Calculated properties

HfTiNi2Ge2 in Cm / RS-DDH / calculated band gap: 0.72 eV